Simulation summary

A C atom (in C5H14OSbSeSi; bonded to 3 H and Si; one of 3 alike) of the adsorbed product of the step O-Sb(OEt)2* + Se(SiMe3)2 → O-Sb(OEt)(Se(SiMe3))* + SiMe3(OEt) (earlier: Sb(OEt)3 binds at O-H and loses OEt as EtOH) on α-cristobalite SiO2 (101) with silanol number α_OH = 4.9 nm⁻² (single silanols) (adsorbed at an areal density of 0.61/nm²) was studied in r2SCAN on r2SCAN+rVV10 geometries (remark: the product may have lower forms), where its Q_Bader of C (ground state) equals -0.73 e and its CLS_max − CLS_min for C 1s over like atoms (initial state) equals 0.09 eV.
Within r2SCAN on r2SCAN+rVV10 geometries, a C atom (bonded to 2 H and 2 C; one of 2 alike) of intact adsorbed BuSH on clean m-HfO2(-111) (adsorbed at an areal density of 0.76/nm²) is found to have a Q_Bader of C (ground state) of 0.07 e, a QTAIM charge of C in the presence of the core hole, including the hole's charge of -1.06 e, an adsorbate Bader electron gain in the core-hole state (overstates charge transfer) of 0.09 and a CLS_max − CLS_min for C 1s over like atoms (initial state) of 0.26 eV.